DFT results

tantalum nitride (P-6m2, no. 187), WC-type, [2-1-10] tension under a constant hydrostatic pressure of 8 GPa, other stress components relaxed, stress and strain relative to the hydrostatic state / r2SCAN / lateral strain ε_lat normal to the plane containing the load axis and [0001] at 1% longitudinal tensile strain -0.3 % / lateral strain ε_lat normal to the plane containing the load axis and [0001] at 2.5% longitudinal tensile strain -0.7 % / lateral strain ε_lat normal to the plane containing the load axis and [0001] at 5% longitudinal tensile strain -1.3 % / lateral strain ε_lat normal to the plane containing the load axis and [0001] at 7.5% longitudinal tensile strain -2.0 % / lateral strain ε_lat normal to the plane containing the load axis and [0001] at 10% longitudinal tensile strain -2.7 % / lateral strain ε_lat normal to the plane containing the load axis and [0001] at 12.5% longitudinal tensile strain -3.3 %
Mo (Im-3m), in compression along [100], other stresses relaxed / r2SCAN / transverse strain perpendicular to the loading direction and to [010] at 10.5% compressive strain 3.7 % / transverse strain perpendicular to the loading direction and to [010] at 12% compressive strain 4.8 %
aluminum (Fm-3m, no. 225), uniaxial tension along [111] superimposed on a constant hydrostatic pressure of 8 GPa, other stress components relaxed, stress and strain relative to the hydrostatic state / r2SCAN (remark: past the first instability in r2SCAN) / lateral strain ε_lat normal to the plane containing the load axis and [1-10] at 35% longitudinal tensile strain -4.0 %
silicon (Fd-3m, no. 227), ordered alloy with O substituting for 1 of 16 Si atoms, Si15O, Imm2, net charge 0, tensile axis [111], other σ_ij = 0 / r2SCAN (remark: the cell distorts with no load, and only one orientation of that was followed) / lateral strain in the [01-1] direction at 1% elongation -0.1 % / lateral strain in the [01-1] direction at 2.5% elongation -0.4 % / lateral strain in the [01-1] direction at 5% elongation -0.8 % / lateral strain in the [01-1] direction at 7.5% elongation -1.1 % / lateral strain in the [01-1] direction at 10% elongation -1.4 % / lateral strain in the [01-1] direction at 12.5% elongation -1.6 %
aluminum nitride (P63mc, no. 186), ordered alloy with Cd substituting for 1 of 8 Al atoms, WZ structure, P3m1 Al7CdN8 cell, charge state q = 0, tension ∥ [0001], other σ_ij = 0 / r2SCAN / lateral strain in the [2-1-10] direction at 1% elongation -0.3 % / lateral strain in the [2-1-10] direction at 2.5% elongation -0.6 % / lateral strain in the [2-1-10] direction at 5% elongation -1.1 % / lateral strain in the [2-1-10] direction at 7.5% elongation -1.4 % / lateral strain in the [2-1-10] direction at 10% elongation -1.7 % / lateral strain in the [2-1-10] direction at 12.5% elongation -1.9 %
zinc oxide (P63mc, no. 186), wurtzite, uniaxial tension along [0001], all other stress components relaxed / r2SCAN / lateral strain in the [2-1-10] direction at 1% elongation -0.3 % / lateral strain in the [2-1-10] direction at 2.5% elongation -0.8 % / lateral strain in the [2-1-10] direction at 5% elongation -1.6 % / lateral strain in the [2-1-10] direction at 7.5% elongation -2.3 % / lateral strain in the [2-1-10] direction at 10% elongation -2.9 % / lateral strain in the [2-1-10] direction at 12.5% elongation -3.4 %
titanium nitride (Fm-3m, no. 225), uniaxial tension along [100] superimposed on a constant hydrostatic pressure of 8 GPa, other stress components relaxed, stress and strain relative to the hydrostatic state / r2SCAN (remark: past the first instability in r2SCAN) / lateral strain ε_lat normal to the plane containing the load axis and [010] at 10% longitudinal tensile strain -1.4 % / lateral strain ε_lat normal to the plane containing the load axis and [010] at 12.5% longitudinal tensile strain -1.8 % / lateral strain ε_lat normal to the plane containing the load axis and [010] at 15% longitudinal tensile strain -2.1 % / lateral strain ε_lat normal to the plane containing the load axis and [010] at 17.5% longitudinal tensile strain -2.4 % / lateral strain ε_lat normal to the plane containing the load axis and [010] at 20% longitudinal tensile strain -2.7 %
gallium nitride (P63mc, no. 186), ordered alloy with In substituting for 1 of 6 Ga atoms, WZ structure, P31m Ga5InN6 cell, charge state q = 0, tension ∥ [0001], other σ_ij = 0 / r2SCAN / lateral strain ε_lat normal to the plane containing the load axis and [2-1-10] at 1% longitudinal tensile strain -0.2 % / lateral strain ε_lat normal to the plane containing the load axis and [2-1-10] at 2.5% longitudinal tensile strain -0.5 % / lateral strain ε_lat normal to the plane containing the load axis and [2-1-10] at 5% longitudinal tensile strain -0.9 % / lateral strain ε_lat normal to the plane containing the load axis and [2-1-10] at 7.5% longitudinal tensile strain -1.2 % / lateral strain ε_lat normal to the plane containing the load axis and [2-1-10] at 10% longitudinal tensile strain -1.4 % / lateral strain ε_lat normal to the plane containing the load axis and [2-1-10] at 12.5% longitudinal tensile strain -1.5 %
copper (Fm-3m, no. 225), compressive loading in the [110] direction, uniaxial stress state / r2SCAN / transverse strain perpendicular to the loading direction and to [001] at 0.8% compressive strain -0.1 % / transverse strain perpendicular to the loading direction and to [001] at 2% compressive strain -0.3 % / transverse strain perpendicular to the loading direction and to [001] at 4% compressive strain -0.4 % / transverse strain perpendicular to the loading direction and to [001] at 6% compressive strain -0.6 %
rhodium (Fm-3m, no. 225), compressive loading in the [100] direction, uniaxial stress state / r2SCAN / transverse strain perpendicular to the loading direction and to [010] at 0.8% compressive strain 0.2 % / transverse strain perpendicular to the loading direction and to [010] at 2% compressive strain 0.6 % / transverse strain perpendicular to the loading direction and to [010] at 4% compressive strain 1.4 % / transverse strain perpendicular to the loading direction and to [010] at 6% compressive strain 2.2 % / transverse strain perpendicular to the loading direction and to [010] at 8% compressive strain 3.1 % / transverse strain perpendicular to the loading direction and to [010] at 10% compressive strain 4.1 %
ruthenium aluminide (Pm-3m, no. 221), uniaxial tension along [111] superimposed on a constant hydrostatic pressure of 4 GPa, other stress components relaxed, stress and strain relative to the hydrostatic state / r2SCAN (remark: run without spin, though a magnetic state lies lower at the highest stress) / lateral strain ε_lat normal to the plane containing the load axis and [1-10] at 1% longitudinal tensile strain -0.3 % / lateral strain ε_lat normal to the plane containing the load axis and [1-10] at 2.5% longitudinal tensile strain -0.6 % / lateral strain ε_lat normal to the plane containing the load axis and [1-10] at 5% longitudinal tensile strain -1.2 % / lateral strain ε_lat normal to the plane containing the load axis and [1-10] at 7.5% longitudinal tensile strain -1.9 % / lateral strain ε_lat normal to the plane containing the load axis and [1-10] at 10% longitudinal tensile strain -2.4 % / lateral strain ε_lat normal to the plane containing the load axis and [1-10] at 12.5% longitudinal tensile strain -3.1 %
carbon (Fd-3m, no. 227), uniaxial tension along [100] superimposed on a constant hydrostatic pressure of 8 GPa, other stress components relaxed, stress and strain relative to the hydrostatic state / r2SCAN / lateral strain in the [010] direction at 45% elongation 3.1 %